DFT results

formula	space group	method	result
MgCoIn2	Imm2	DFT-r2SCAN	computed VBM–CBM gap 0.0 eV
K2Hg3V2O8(OH)2	No. 12	DFT-r2SCAN	per-atom electron population of the occupied O(2p) states 5.0; centre of gravity of the occupied O 2p states with respect to the top of the valence band -2.34 eV; per-atom electron population of the occupied H(1s) states 0.3; centre of gravity of the occupied H 1s states with respect to the top of the valence band -6.38 eV
Ir3ZnAl2	No. 123	DFT-r2SCAN	per-atom electron population of the occupied Ir(5d) states 8.3; centroid of the occupied Ir 5d PDOS (E_F = 0) -3.16 eV; per-atom electron population of the occupied Zn(3d) states 10; centroid of the occupied Zn 3d PDOS (E_F = 0) -7.19 eV; per-atom electron population of the occupied Al(3p) states 2.2; centroid of the occupied Al 3p PDOS (E_F = 0) -4.94 eV
Y6P3Se2S	No. 12	DFT-r2SCAN	elastic modulus c44 87.9 GPa; elastic modulus c55 50.6 GPa; elastic modulus c66 46.0 GPa; elastic modulus c15 20.9 GPa; elastic modulus c25 -9.9 GPa; elastic modulus c35 -6.7 GPa